BaSrH3NO6 (P-6)
functional: rSCAN
effective mass of electrons: 2.92 mₑ

Pb$_{6}$TeSe$_{2}$S$_{3}$ (C2/m)
functional: GGA-PBEsol
remark: doubtful: the gap is so narrow that the bands may be inverted
effective mass of electrons: 0.11 mₑ

AlIn3O6 (R3)
functional: GGA-PBE
effective mass of electrons: 0.19 mₑ

HgZnSnSe$_{2}$S$_{2}$ (C2)
functional: GGA-PBEsol
effective mass of electrons: 0.13 mₑ